Computed values

With TASK on r2SCAN geometries, we obtain for F-doped SnO₂ (P42/mnm, 2.08% of O sites substituted, 1.1×10²¹ cm⁻³) (periodic array of neutral dopants, at the undoped r2SCAN lattice, no spin-orbit coupling) (remark: not checked against measurements) a Fermi level above the conduction band edge of 1.190 eV.

With r²SCAN, we obtain for the Ia-3 phase of In₂O₃ with tantalum incorporated at 3.12% of its indium sites (9.5×10²⁰ dopants per cm³) (periodic array of neutral dopants, site beside 6 O, at the undoped r2SCAN lattice, site symmetry 2, no spin-orbit coupling) (remark: not checked against measurements; another form is close in energy, and other methods may prefer it) a Fermi level above the conduction band edge of 1.608 eV.

With TASK on r2SCAN geometries, we obtain for the F-43m InP host with silicon incorporated at 3.12% of the indium lattice positions (6.1×10²⁰ cm⁻³) (periodic array of neutral dopants, at the undoped r2SCAN+rVV10 lattice, no spin-orbit coupling) (remark: not checked against measurements; the sampled k-points may miss some valleys) a Fermi level above the conduction band edge (undoped host with as many electrons in jellium) of 0.738 eV.

With HSE06 on r2SCAN geometries, we obtain for β-Ga2O3 (C2/m) with Si on 8.33% of the Ga sites (3.2×10²¹ cm⁻³) (periodic array of neutral dopants, site beside 4 O, at the undoped r2SCAN lattice, no spin-orbit coupling) (remark: not checked against measurements) a Fermi level above the conduction band edge (undoped host with as many electrons in rigid bands) of 1.933 eV and a density of states at the Fermi level (undoped host with as many electrons in rigid bands) of 3.4e+21 per eV per cm³.

With r²SCAN, we obtain for P-doped 4H-SiC (P6₃mc, 1.0×10²¹ cm⁻³, 2.08% of Si sites substituted) (periodic array of neutral dopants, site beside 4 C (quasi-cubic), at the undoped r2SCAN lattice, site symmetry 3m, no spin-orbit coupling) (remark: not checked against measurements; another form is close in energy, and other methods may prefer it) a Fermi level above the conduction band edge of 0.328 eV.

Calculations on germanium-doped R3m InGaZnO₄ with a dopant concentration of 1.4×10²¹ cm⁻³ (11.1% of the gallium sites) (crystal with Ga and Zn in separate layers, periodic array of neutral dopants, at the undoped r2SCAN lattice, no spin-orbit coupling) with TASK on r2SCAN geometries (remark: not checked against measurements) yield a Fermi level above the conduction band edge of 1.252 eV.

With r²SCAN, we obtain for P-4m2 Si₃Ge with 4.17% P substitution on the Si sublattice (1.5×10²¹ cm⁻³) (ordered alloy, periodic array of neutral dopants, site beside 4 Si, at the undoped r2SCAN lattice, site symmetry -42m, no spin-orbit coupling) (remark: not checked against measurements; another form is close in energy, and other methods may prefer it; the sampled k-points may miss some valleys) a Fermi level above the conduction band edge of 0.503 eV.

Calculations on 4H-SiC (space group P6₃mc) with 0.781% of the Si atoms replaced by Sb (3.8×10²⁰ cm⁻³) (periodic array of neutral dopants, site beside 4 C (hexagonal), at the undoped r2SCAN lattice, site symmetry 3m, no spin-orbit coupling) with LAK on r2SCAN geometries (remark: not checked against measurements; another form is close in energy, and other methods may prefer it) yield a Fermi level above the conduction band edge (undoped host with as many electrons in jellium) of 0.207 eV.

Calculations on Zn-site-doped ZnO (P63mc, [Hf]/([Hf]+[Zn]) = 2.78%, N_Hf = 1.2×10²¹ cm⁻³) (periodic array of neutral dopants, at the undoped r2SCAN lattice, no spin-orbit coupling) with HSE06 on r2SCAN geometries (remark: not checked against measurements) yield a Fermi level above the conduction band edge of 1.717 eV.

Calculations on Cl-doped β-Ga₂O₃ (C2/m, 1.67% of O sites substituted, 9.5×10²⁰ cm⁻³) (periodic array of neutral dopants, site beside 3 Ga (1 of them tetrahedral), at the undoped r2SCAN lattice, no spin-orbit coupling) with TASK on r2SCAN geometries (remark: not checked against measurements) yield a Fermi level above the conduction band edge (undoped host with as many electrons in rigid bands) of 0.971 eV and a density of states at the Fermi level (undoped host with as many electrons in rigid bands) of 1.8e+21 per eV per cm³.

Calculations on Ia-3 In₂O₃ containing 1.9×10²¹ Ge atoms/cm³ in place of 6.25% of the In atoms (periodic array of neutral dopants, site beside 6 O, at the undoped r2SCAN lattice, site symmetry -3, no spin-orbit coupling) with LAK on r2SCAN geometries (remark: not checked against measurements; another form is close in energy, and other methods may prefer it) yield a Fermi level above the conduction band edge (undoped host with as many electrons in rigid bands) of 1.654 eV and a density of states at the Fermi level (undoped host with as many electrons in rigid bands) of 2.4e+21 per eV per cm³.

Calculations on In2O3 (Ia-3) with Ta on 6.25% of the In sites (1.9×10²¹ cm⁻³) (periodic array of neutral dopants, site beside 6 O, at the undoped r2SCAN lattice, site symmetry 2, no spin-orbit coupling) with HSE06 on r2SCAN geometries (remark: not checked against measurements; another form is close in energy, and other methods may prefer it; the band is ill-defined at some k-points) yield a Fermi level above the conduction band edge of 2.195 eV.

Calculations on Zr-doped β-Ga₂O₃ (C2/m, 2.5% of Ga sites substituted, 9.5×10²⁰ cm⁻³) (periodic array of neutral dopants, site beside 6 O, at the undoped r2SCAN lattice, no spin-orbit coupling) with r²SCAN (remark: not checked against measurements) yield a Fermi level above the conduction band edge (undoped host with as many electrons in rigid bands) of 1.043 eV and a density of states at the Fermi level (undoped host with as many electrons in rigid bands) of 1.7e+21 per eV per cm³.

Calculations on the F-43m GaAs host with tin incorporated at 3.7% of the gallium lattice positions (8.1×10²⁰ cm⁻³) (periodic array of neutral dopants, at the undoped r2SCAN lattice, no spin-orbit coupling) with TASK on r2SCAN geometries (remark: not checked against measurements; the sampled k-points may miss some valleys) yield a Fermi level above the conduction band edge of 0.684 eV.

Calculations on SiGe (F-43m) with a substitutional antimony concentration of 1.5×10²¹ cm⁻³ (6.25% of the germanium sublattice) (ordered alloy, periodic array of neutral dopants, at the undoped r2SCAN lattice, no spin-orbit coupling) with LAK on r2SCAN geometries (remark: not checked against measurements) yield a Fermi level above the conduction band edge (undoped host with as many electrons in rigid bands) of 0.348 eV and a density of states at the Fermi level (undoped host with as many electrons in rigid bands) of 7e+21 per eV per cm³.

With r²SCAN, we obtain for SnO₂ (tetragonal, P42/mnm) with 3.12% Sb occupancy of the Sn site (8.6×10²⁰ cm⁻³) (periodic array of neutral dopants, at the undoped r2SCAN lattice, no spin-orbit coupling) (remark: not checked against measurements) a Fermi level above the conduction band edge of 1.102 eV.

With LAK on r2SCAN geometries, we obtain for SiGe (F-43m) with a substitutional bismuth concentration of 1.5×10²¹ cm⁻³ (6.25% of the silicon sublattice) (ordered alloy, periodic array of neutral dopants, at the undoped r2SCAN lattice, no spin-orbit coupling) (remark: not checked against measurements; the sampled k-points may miss some valleys) a Fermi level above the conduction band edge (undoped host with as many electrons in jellium) of 0.348 eV.

Calculations on cubic SiC (3C, F-43m) with 6.25% of the carbon atoms replaced by phosphorus (3.0×10²¹ cm⁻³) (periodic array of neutral dopants, at the undoped r2SCAN lattice, no spin-orbit coupling) with r²SCAN (remark: not checked against measurements; the Fermi level is uncertain) yield a Fermi level above the conduction band edge of 0.884 eV.

Calculations on SnO₂ (tetragonal, P42/mnm) with 1.56% Cl occupancy of the O site (8.6×10²⁰ cm⁻³) (periodic array of neutral dopants, at the undoped r2SCAN lattice, site symmetry mm2, no spin-orbit coupling) with HSE06 on r2SCAN geometries (remark: not checked against measurements; another form is close in energy, and other methods may prefer it) yield a Fermi level above the conduction band edge (undoped host with as many electrons in rigid bands) of 1.130 eV and a density of states at the Fermi level (undoped host with as many electrons in rigid bands) of 1.4e+21 per eV per cm³.

Calculations on InP (F-43m) with Sn on 1.56% of the In sites (3.1×10²⁰ cm⁻³) (periodic array of neutral dopants, at the undoped r2SCAN+rVV10 lattice, no spin-orbit coupling) with r²SCAN (remark: not checked against measurements; the sampled k-points may miss some valleys) yield a Fermi level above the conduction band edge (undoped host with as many electrons in jellium) of 0.819 eV.

With TASK on r2SCAN geometries, we obtain for Si3Ge (P-4m2) with P on 3.12% of the Ge sites (3.8×10²⁰ cm⁻³) (ordered alloy, periodic array of neutral dopants, at the undoped r2SCAN lattice, no spin-orbit coupling) (remark: not checked against measurements; the sampled k-points may miss some valleys) a Fermi level above the conduction band edge (undoped host with as many electrons in jellium) of 0.350 eV.

Calculations on InGaZnO4 (R3m) with Si on 25% of the In sites (3.1×10²¹ cm⁻³) (crystal with Ga and Zn in separate layers, periodic array of neutral dopants, at the undoped r2SCAN lattice, no spin-orbit coupling) with HSE06 on r2SCAN geometries (remark: not checked against measurements) yield a Fermi level above the conduction band edge (undoped host with as many electrons in jellium) of 2.116 eV.

With r²SCAN, we obtain for the Ia-3 phase of In₂O₃ with germanium incorporated at 3.12% of its indium sites (9.5×10²⁰ dopants per cm³) (periodic array of neutral dopants, site beside 6 O, at the undoped r2SCAN lattice, site symmetry -3, no spin-orbit coupling) (remark: not checked against measurements; another form is close in energy, and other methods may prefer it) a Fermi level above the conduction band edge (undoped host with as many electrons in jellium) of 1.212 eV.

With LAK on r2SCAN geometries, we obtain for substitutional Si_(1−x)As_x (Fd-3m, x = 3.12%, [As] = 1.5×10²¹ cm⁻³) (periodic array of neutral dopants, at the undoped r2SCAN lattice, no spin-orbit coupling) (remark: not checked against measurements) a Fermi level above the conduction band edge (undoped host with as many electrons in rigid bands) of 0.341 eV and a density of states at the Fermi level (undoped host with as many electrons in rigid bands) of 8.1e+21 per eV per cm³.